When C12H4N2S2 (space group P-1) is calculated with r2SCAN+rVV10, the electron occupation of the 2p subshell per carbon atom is 2.6, the VBM-referenced center of mass of the occupied C 2p partial DOS is -5.70 eV, the electron occupation of the 1s subshell per hydrogen atom is 0.7, the VBM-referenced center of mass of the occupied H 1s partial DOS is -7.10 eV, the electron occupation of the 2p subshell per nitrogen atom is 3.5 and the VBM-referenced center of mass of the occupied N 2p partial DOS is -4.61 eV.

We ran r2SCAN meta-GGA on SnIn4Mg (space group #187) and found that its electron occupation of the 5p subshell per tin atom is 2.3 and its normalized first moment of the occupied Sn 5p projected density of states about E_F is -3.22 eV.

When TlAgTeF6 (space group P3) is calculated with r2SCAN meta-GGA, the electron occupation of the 6s subshell per thallium atom is 1.9, the VBM-referenced center of mass of the occupied Tl 6s partial DOS is -1.69 eV, the electron occupation of the 6p subshell per thallium atom is 0.4, the VBM-referenced center of mass of the occupied Tl 6p partial DOS is -3.48 eV, the electron occupation of the 4d subshell per silver atom is 9.9 and the VBM-referenced center of mass of the occupied Ag 4d partial DOS is -0.67 eV.

When CrPdTe6 (space group #2) is calculated with r2SCAN+rVV10, the electron occupation of the 4d subshell per palladium atom is 9.1, the normalized first moment of the occupied Pd 4d projected density of states about E_F is -3.76 eV, the electron occupation of the 3d subshell per chromium atom is 5.0, the normalized first moment of the occupied Cr 3d projected density of states about E_F is -2.31 eV, the electron occupation of the 5s subshell per tellurium atom is 1.9 and the normalized first moment of the occupied Te 5s projected density of states about E_F is -11.55 eV.

We ran r2SCAN meta-GGA on K2PbSe2O8 (space group #166) and found that its electron occupation of the 3p subshell per potassium atom is 6.0, its VBM-referenced center of mass of the occupied K 3p partial DOS is -11.08 eV, its electron occupation of the 6s subshell per lead atom is 1.9, its VBM-referenced center of mass of the occupied Pb 6s partial DOS is -5.02 eV, its electron occupation of the 6p subshell per lead atom is 0.8 and its VBM-referenced center of mass of the occupied Pb 6p partial DOS is -2.97 eV.

We ran r2SCAN+rVV10 on SnAc2Br8 (space group #12) and found that its electron occupation of the 4p subshell per bromine atom is 5.3 and its VBM-referenced center of mass of the occupied Br 4p partial DOS is -2.24 eV.

When MgBaRb2Cl6 (space group #14) is calculated with r2SCAN+rVV10, the electron occupation of the 4p subshell per rubidium atom is 6.0, the VBM-referenced center of mass of the occupied Rb 4p partial DOS is -8.30 eV, the electron occupation of the 5p subshell per barium atom is 6.0, the VBM-referenced center of mass of the occupied Ba 5p partial DOS is -10.23 eV, the electron occupation of the 3p subshell per chlorine atom is 5.8 and the VBM-referenced center of mass of the occupied Cl 3p partial DOS is -0.83 eV.

We ran r2SCAN meta-GGA on SnRhHf (space group #216) and found that its electron occupation of the 5p subshell per tin atom is 3.0 and its normalized first moment of the occupied Sn 5p projected density of states about E_F is -2.47 eV.

We ran r2SCAN meta-GGA on Ir3TiBa4O12 (space group #166) and found that its electron occupation of the 5p subshell per barium atom is 5.9, its normalized first moment of the occupied Ba 5p projected density of states about E_F is -11.96 eV, its electron occupation of the 3d subshell per titanium atom is 2.1, its normalized first moment of the occupied Ti 3d projected density of states about E_F is -4.28 eV, its electron occupation of the 5d subshell per iridium atom is 6.7 and its normalized first moment of the occupied Ir 5d projected density of states about E_F is -3.97 eV.

We ran r2SCAN meta-GGA on Fe3Ni4 (space group I4/mmm) and found that its electron occupation of the 3d subshell per iron atom is 6.6, its normalized first moment of the occupied Fe 3d projected density of states about E_F is -3.25 eV, its electron occupation of the 3d subshell per nickel atom is 8.8 and its normalized first moment of the occupied Ni 3d projected density of states about E_F is -2.22 eV.

We ran r2SCAN meta-GGA on Os4CeB4 (space group #86) and found that its electron occupation of the 5d subshell per cerium atom is 2.2, its VBM-referenced center of mass of the occupied Ce 5d partial DOS is -3.06 eV, its electron occupation of the 4f subshell per cerium atom is 1.1, its VBM-referenced center of mass of the occupied Ce 4f partial DOS is -0.57 eV, its electron occupation of the 5d subshell per osmium atom is 6.8 and its VBM-referenced center of mass of the occupied Os 5d partial DOS is -3.53 eV.

When Bi2Te (space group I41/amd) is calculated with r2SCAN+rVV10, the electron occupation of the 6s subshell per bismuth atom is 1.9, the normalized first moment of the occupied Bi 6s projected density of states about E_F is -10.89 eV, the electron occupation of the 6p subshell per bismuth atom is 2.9, the normalized first moment of the occupied Bi 6p projected density of states about E_F is -2.88 eV, the electron occupation of the 5s subshell per tellurium atom is 1.8 and the normalized first moment of the occupied Te 5s projected density of states about E_F is -10.95 eV.

We ran r2SCAN+rVV10 on Ba6N3Br2Cl (space group P-3m1) and found that its electron occupation of the 5p subshell per barium atom is 6.0, its VBM-referenced center of mass of the occupied Ba 5p partial DOS is -12.62 eV, its electron occupation of the 2p subshell per nitrogen atom is 4.8, its VBM-referenced center of mass of the occupied N 2p partial DOS is -0.50 eV, its electron occupation of the 4p subshell per bromine atom is 5.7 and its VBM-referenced center of mass of the occupied Br 4p partial DOS is -4.15 eV.

When Ti9MgLi2O20 (space group #6) is calculated with r2SCAN meta-GGA, the electron occupation of the 3d subshell per titanium atom is 1.9, the VBM-referenced center of mass of the occupied Ti 3d partial DOS is -3.03 eV, the electron occupation of the 2p subshell per oxygen atom is 4.9 and the VBM-referenced center of mass of the occupied O 2p partial DOS is -2.20 eV.

When Al2Ga2Mn3 (space group #12) is calculated with r2SCAN meta-GGA, the electron occupation of the 3d subshell per manganese atom is 5.8, the normalized first moment of the occupied Mn 3d projected density of states about E_F is -2.48 eV, the electron occupation of the 4s subshell per gallium atom is 1.1, the normalized first moment of the occupied Ga 4s projected density of states about E_F is -7.04 eV, the electron occupation of the 4p subshell per gallium atom is 2.5 and the normalized first moment of the occupied Ga 4p projected density of states about E_F is -3.94 eV.

When Ca2RuPtSn4 (space group Amm2) is calculated with r2SCAN meta-GGA, the electron occupation of the 5p subshell per tin atom is 2.9 and the normalized first moment of the occupied Sn 5p projected density of states about E_F is -3.16 eV.

When MnTlF6 (space group #2) is calculated with r2SCAN+U, the electron occupation of the 2p subshell per fluorine atom is 5.6 and the VBM-referenced center of mass of the occupied F 2p partial DOS is -3.29 eV.

We ran r2SCAN+rVV10 on C16H13ClO2 (space group #4) and found that its electron occupation of the 2p subshell per carbon atom is 2.8, its VBM-referenced center of mass of the occupied C 2p partial DOS is -5.04 eV, its electron occupation of the 1s subshell per hydrogen atom is 0.7, its VBM-referenced center of mass of the occupied H 1s partial DOS is -6.05 eV, its electron occupation of the 2p subshell per oxygen atom is 4.6 and its VBM-referenced center of mass of the occupied O 2p partial DOS is -4.39 eV.

We ran r2SCAN meta-GGA on GaAg3Ca3 (space group #12) and found that its electron occupation of the 4d subshell per silver atom is 9.9, its normalized first moment of the occupied Ag 4d projected density of states about E_F is -5.13 eV, its electron occupation of the 4s subshell per gallium atom is 1.6, its normalized first moment of the occupied Ga 4s projected density of states about E_F is -6.11 eV, its electron occupation of the 4p subshell per gallium atom is 3.0 and its normalized first moment of the occupied Ga 4p projected density of states about E_F is -2.06 eV.

When tetragonal dizinc titanate is calculated with r2SCAN meta-GGA, the electron occupation of the 3d subshell per zinc atom is 9.9, the VBM-referenced center of mass of the occupied Zn 3d partial DOS is -4.37 eV, the electron occupation of the 3d subshell per titanium atom is 1.9, the VBM-referenced center of mass of the occupied Ti 3d partial DOS is -3.52 eV, the electron occupation of the 2p subshell per oxygen atom is 5.1 and the VBM-referenced center of mass of the occupied O 2p partial DOS is -2.76 eV.

When PuSr2KBr8 (space group #10) is calculated with r2SCAN+U, the electron occupation of the 3p subshell per potassium atom is 6.0, the VBM-referenced center of mass of the occupied K 3p partial DOS is -12.21 eV, the electron occupation of the 6d subshell per plutonium atom is 1.8, the electron occupation of the 5f subshell per plutonium atom is 5.2, the VBM-referenced center of mass of the occupied Pu 5f partial DOS is -0.59 eV and the electron occupation of the 4p subshell per bromine atom is 5.6.

We ran r2SCAN+U on Cu2CoO4 (space group Fd-3m) and found that its electron occupation of the 3d subshell per copper atom is 9.0, its normalized first moment of the occupied Cu 3d projected density of states about E_F is -5.21 eV, its electron occupation of the 3d subshell per cobalt atom is 7.1, its normalized first moment of the occupied Co 3d projected density of states about E_F is -3.13 eV, its electron occupation of the 2p subshell per oxygen atom is 5.1 and its normalized first moment of the occupied O 2p projected density of states about E_F is -3.83 eV.

When Ta4MnCo (space group I422) is calculated with r2SCAN meta-GGA, the electron occupation of the 5d subshell per tantalum atom is 4.0, the normalized first moment of the occupied Ta 5d projected density of states about E_F is -2.13 eV, the electron occupation of the 3d subshell per manganese atom is 5.8, the normalized first moment of the occupied Mn 3d projected density of states about E_F is -2.39 eV, the electron occupation of the 3d subshell per cobalt atom is 7.8 and the normalized first moment of the occupied Co 3d projected density of states about E_F is -2.28 eV.

When SnCo3La2 (space group #166) is calculated with r2SCAN meta-GGA, the electron occupation of the 5s subshell per tin atom is 1.3, the normalized first moment of the occupied Sn 5s projected density of states about E_F is -7.82 eV, the electron occupation of the 5p subshell per tin atom is 3.0 and the normalized first moment of the occupied Sn 5p projected density of states about E_F is -2.75 eV.

We ran r2SCAN+rVV10 on C16H15NO2 (space group #1) and found that its electron occupation of the 2p subshell per carbon atom is 2.8, its VBM-referenced center of mass of the occupied C 2p partial DOS is -4.45 eV, its electron occupation of the 1s subshell per hydrogen atom is 0.7, its VBM-referenced center of mass of the occupied H 1s partial DOS is -5.33 eV, its electron occupation of the 2p subshell per oxygen atom is 4.6 and its VBM-referenced center of mass of the occupied O 2p partial DOS is -3.32 eV.

We ran r2SCAN meta-GGA on rock-salt ytterbium monoarsenide and found that its electron occupation of the 5d subshell per ytterbium atom is 1.9, its electron occupation of the 4f subshell per ytterbium atom is 13.4, its normalized first moment of the occupied Yb 4f projected density of states about E_F is -0.86 eV, its electron occupation of the 4s subshell per arsenic atom is 1.4, its normalized first moment of the occupied As 4s projected density of states about E_F is -9.76 eV and its electron occupation of the 4p subshell per arsenic atom is 3.7.

When ThCuKSeS2 (space group #63) is calculated with r2SCAN+rVV10, the electron occupation of the 3p subshell per potassium atom is 6.0, the VBM-referenced center of mass of the occupied K 3p partial DOS is -13.47 eV, the electron occupation of the 3d subshell per copper atom is 9.7, the VBM-referenced center of mass of the occupied Cu 3d partial DOS is -1.65 eV, the electron occupation of the 6d subshell per thorium atom is 2.4 and the electron occupation of the 5f subshell per thorium atom is 0.7.

When TiPtCu2 (space group P21/m) is calculated with r2SCAN meta-GGA, the electron occupation of the 3d subshell per titanium atom is 2.9, the normalized first moment of the occupied Ti 3d projected density of states about E_F is -2.56 eV, the electron occupation of the 5d subshell per platinum atom is 9.0, the normalized first moment of the occupied Pt 5d projected density of states about E_F is -4.18 eV, the electron occupation of the 3d subshell per copper atom is 9.7 and the normalized first moment of the occupied Cu 3d projected density of states about E_F is -3.29 eV.

We ran r2SCAN+U on W3PuK2O12 (space group #166) and found that its electron occupation of the 5d subshell per tungsten atom is 2.9, its VBM-referenced center of mass of the occupied W 5d partial DOS is -4.93 eV, its electron occupation of the 2p subshell per oxygen atom is 4.8 and its VBM-referenced center of mass of the occupied O 2p partial DOS is -3.05 eV.

We ran r2SCAN meta-GGA on Rh3Se8 (space group #148) and found that its electron occupation of the 4d subshell per rhodium atom is 8.0, its normalized first moment of the occupied Rh 4d projected density of states about E_F is -3.42 eV, its electron occupation of the 4p subshell per selenium atom is 4.1 and its normalized first moment of the occupied Se 4p projected density of states about E_F is -4.52 eV.

When In2Mg3La (space group #71) is calculated with r2SCAN meta-GGA, the electron occupation of the 5d subshell per lanthanum atom is 2.5, the normalized first moment of the occupied La 5d projected density of states about E_F is -1.95 eV, the electron occupation of the 4f subshell per lanthanum atom is 0.1, the normalized first moment of the occupied La 4f projected density of states about E_F is -1.26 eV, the electron occupation of the 5s subshell per indium atom is 1.4 and the normalized first moment of the occupied In 5s projected density of states about E_F is -5.95 eV.

When ZnCu4Ti2 (space group #71) is calculated with r2SCAN meta-GGA, the electron occupation of the 3d subshell per titanium atom is 3.1, the normalized first moment of the occupied Ti 3d projected density of states about E_F is -1.54 eV, the electron occupation of the 3d subshell per copper atom is 9.7, the normalized first moment of the occupied Cu 3d projected density of states about E_F is -3.27 eV, the electron occupation of the 3d subshell per zinc atom is 9.9 and the normalized first moment of the occupied Zn 3d projected density of states about E_F is -7.36 eV.